Q: What does r2SCAN give for CaCu4Al (Cmmm)?
A: The K_0 is 98 GPa.

Task: estimate the r²SCAN+rVV10 result for Rb2Te2 (P-62m).
Answer: K_0 14 GPa